Q: What does dielectric-dependent range-separated hybrid r²SCAN give for 1T-SnSe2 (monolayer, free-standing), defect: N adatom (remark: the same atoms are lower as another defect; such values missed their lab check)?
A: The donor level (0/+) above E_v is 0.80 eV, the donor ionization energy (0/+) is 1.56 eV and the (+1/0) charge transition level relative to the vacuum level is -6.24 eV.

Task: estimate the HISS result for the germanium-vacancy pair (Ge_Ga–V_N) in hexagonal GaN (total magnetization (μB): 1 for q = +1, 0 for q = 0) (remark: this method missed its lab check).
Answer: donor level (0/+) above E_v 2.96 eV and donor ionization energy (0/+) 1.10 eV

Q: What does r²SCAN give for the gallium-vacancy pair (Ga_Al–V_O) in alpha-Al2O3 (total magnetization (μB): 0 for q = 0, 1 for q = -1) (remark: this method missed its lab check)?
A: The acceptor ionization energy (-/0) is 6.33 eV and the acceptor level (-/0) below E_c is 0.82 eV.

Q: What does DD-RSH-CAM give for an argon interstitial (Ar_i) in cubic BAs (remark: the carriers may be the host's own; a lower state may be missing; not converged with the cell's size; this method missed its lab check)?
A: The donor level (0/+) above E_v is 0.66 eV and the donor ionization energy (0/+) is 1.14 eV.

Task: estimate the G0W0@r²SCAN + r²SCAN+rVV10 relaxation energies result for a cobalt interstitial (Co_i) in As2Se3 (space group C2/m, no. 12) (remark: a lower state may be missing; less sure for a partly filled d or f shell; a charge may not be stable; not converged with the cell's size; not checked against measurements).
Answer: triple donor level (2+/3+) above E_v 0.29 eV

Q: What does r²SCAN with HSE06 band edges give for rhenium on the aluminum site (Re_Al) in Al7BN8 (space group Cm, no. 8) (ordered alloy, Wyckoff position 4b, coordinated by 4 N at an average distance of 1.90 Å) (remark: spin-orbit coupling matters here, and is left out; less sure for a partly filled d or f shell; a charge may not be stable; an unsure finite-size correction; the carriers may be the host's own; the host's gap may be too narrow)?
A: The triple acceptor level (3-/2-) above E_v is 5.00 eV and the triple acceptor level (3-/2-) below E_c is 0.08 eV.

Task: estimate the DD-RSH-CAM result for strontium on the gallium site (Sr_Ga) in Ga3AlP4 (space group P-43m, no. 215) (ordered alloy) (remark: a charge may not be stable; this method missed its lab check).
Answer: donor level (0/+) above E_v 0.07 eV and donor ionization energy (0/+) 2.31 eV

Q: What does DD-r²SCAN give for the gallium-nitrogen pair (Ga_Al–N_i) in w-AlN (ground-state configuration in each charge state) (remark: not checked against measurements)?
A: The double donor level (+/2+) above E_v is 0.95 eV, the rate of change with pressure of E_T − E_V for the (+2/+1) level is -5 meV/GPa and the d(E_C − E_T)/dp, +2/+1 level is 49 meV/GPa.

Q: What does r²SCAN with HSE06 band edges give for Pd on In's site in wurtzite InN (space group P63mc) (remark: an unsure finite-size correction; less sure for a partly filled d or f shell; a lower state may be missing; this method missed its lab check)?
A: The transition level (+/3+) above E_v is 0.37 eV and the transition level (+/3+) below E_c is 0.31 eV.

Task: estimate the r²SCAN with HSE06 band edges result for a manganese interstitial (Mn_i) in Ga7AlAs8 (space group F-43m, no. 216) (ordered alloy) (remark: a lower state may be missing; spin-orbit coupling matters here, and is left out; less sure for a partly filled d or f shell).
Answer: double donor level (+/2+) above E_v 0.94 eV and double donor level (+/2+) below E_c 0.54 eV

Task: estimate the r²SCAN result for Pb on Zr's site in monoclinic ZrO2 (space group P21/c) (net spin 0 μB at charge 0 and 1 μB at charge -1) (remark: one charge is never the lowest (negative U); this method missed its lab check).
Answer: acceptor ionization energy (-/0) 2.48 eV and acceptor level (-/0) below E_c 1.67 eV

Task: estimate the HSE06 result for the lanthanum-nitrogen pair (La_Zr–N_O) in ZrSiO4 (space group I41/amd, no. 141) (ground-state configuration in each charge state) (remark: the pair may not be bound; not checked against measurements).
Answer: double acceptor level (2-/-) above E_v 2.92 eV, rate of change with pressure of E_T − E_V for the (-1/-2) level 11 meV/GPa and d(E_C − E_T)/dp, -1/-2 level 17 meV/GPa

Task: estimate the r²SCAN result for yttrium on the calcium site (Y_Ca) in fluorite CaF2 (N↑ − N↓ equivalent to 1 μB at q = 0 and 0 μB at q = -1, higher-lying local minimum at q = -1) (remark: one charge is never the lowest (negative U); one charge would lose its carrier to a band; this method missed its lab check).
Answer: acceptor ionization energy (-/0) 8.36 eV and acceptor level (-/0) below E_c -0.33 eV

Task: estimate the HSE06 result for the silicon-titanium pair (Si_C–Ti_Si) in 4H-SiC (space group P63mc, no. 186) (ground-state configuration in each charge state) (remark: not checked against measurements).
Answer: acceptor ionization energy (-/0) 2.93 eV, rate of change with pressure of E_T − E_V for the (0/-1) level 9 meV/GPa and d(E_C − E_T)/dp, 0/-1 level -7 meV/GPa

Task: estimate the HSE06 result for vanadium on the aluminum site in cubic AlAs (ground-state configuration in each charge state) (remark: not checked against measurements).
Answer: acceptor ionization energy (-/0) 1.65 eV, rate of change with pressure of E_T − E_V for the (0/-1) level 22 meV/GPa and d(E_C − E_T)/dp, 0/-1 level -44 meV/GPa

Task: estimate the DD-r²SCAN result for the aluminum-fluorine pair (Al_Si–F_i) in low quartz (SiO2) (total magnetization (μB): 1 for q = +1, 0 for q = 0) (remark: the same atoms are lower as another defect).
Answer: donor level (0/+) above E_v 1.72 eV and donor ionization energy (0/+) 8.86 eV